Computed values

Compound; Symmetry; Method; Result
hexagonal intermetallic CaNi2In9; P6/mmm; r2SCAN; "mean Bader basin volume V_Bader of Ca 19.4 Å^3; mean Bader basin volume V_Bader of Ni 15.4 Å^3; mean Bader basin volume V_Bader of In 25.5 Å^3"
monoclinic potassium zinc chloride (KZn2Cl5); P2_1/m; r2SCAN+rVV10; "mean Bader basin volume V_Bader of K 21.4 Å^3; mean Bader basin volume V_Bader of Zn 12.4 Å^3; mean Bader basin volume V_Bader of Cl 32.9 Å^3"
rhombohedral silver manganese protactinium oxide (AgMn2PaO6); R3; r2SCAN+U; "mean Bader basin volume V_Bader of Ag 16.8 Å^3; mean Bader basin volume V_Bader of Mn 8.2 Å^3; mean Bader basin volume V_Bader of Pa 16.3 Å^3; mean Bader basin volume V_Bader of O 12.1 Å^3"
tetragonal rubidium thallium iridium oxide (Rb2TlIrO4); I-4m2; r2SCAN; "mean Bader basin volume V_Bader of Rb 23.9 Å^3; mean Bader basin volume V_Bader of Tl 27.3 Å^3; mean Bader basin volume V_Bader of Ir 19.0 Å^3; mean Bader basin volume V_Bader of O 15.2 Å^3"
Co3AuSi6; R-3m; r2SCAN; "mean Bader basin volume V_Bader of Co 13.0 Å^3; mean Bader basin volume V_Bader of Au 21.8 Å^3; mean Bader basin volume V_Bader of Si 12.3 Å^3"
tetragonal barium strontium niobium oxide (BaSrNb2O6); P4/mmm; r2SCAN; "mean Bader basin volume V_Bader of Ba 21.3 Å^3; mean Bader basin volume V_Bader of Sr 16.5 Å^3; mean Bader basin volume V_Bader of Nb 9.8 Å^3; mean Bader basin volume V_Bader of O 12.8 Å^3"
Tl5Ca3Cl12; P-62m; r2SCAN+rVV10; "mean Bader basin volume V_Bader of Tl 28.2 Å^3; mean Bader basin volume V_Bader of Ca 13.1 Å^3; mean Bader basin volume V_Bader of Cl 31.1 Å^3"
hexagonal Ce3NiSiS7; P6_3; r2SCAN; "mean Bader basin volume V_Bader of Ce 19.8 Å^3; mean Bader basin volume V_Bader of Ni 12.8 Å^3; mean Bader basin volume V_Bader of Si 5.4 Å^3; mean Bader basin volume V_Bader of S 26.0 Å^3"